According to rev-vdW-DF2, the band of the Si-O stretch of OH bonded to Hf and Si (mixed with the motion of the slab's own bonds; one mode per cell) at the reacting site before the step Hf-O-H* + ZrCl4 → Hf-O-ZrCl3* + HCl (earlier: HfCl4 binds at O-H and loses Cl as HCl, then H2O replaces the grafted group's Cl with OH, releasing HCl (three times)) on α-cristobalite SiO2(101) with 4.9 single silanols per nm² (1.6 nm² cell) (remark: such values missed their lab check in r2SCAN+rVV10) has a band position (harmonic approximation) of 835 1/cm. According to RPBE, a Si substitutional complexed with a N substitutional in diamond-cubic germanium (at the measured lattice, charge +1, C3v symmetry, local vibrational mode: the 2nd highest of 4, shared by the defect's N and Si, 2-fold degenerate) has an ω_harm (64-site cell, 1 k-point) of 393 1/cm.